Within HSE06 on r2SCAN geometries, interstitial W diffusion in Mo1 N1 in Pnma (lattice constants b < c < a) (remark: not checked against measurements; the perfect host can distort, which makes this less sure; a hybrid on so coarse a k-mesh is unreliable in a metal) is found to have an energy barrier for migration parallel to [010] of 2.62 eV.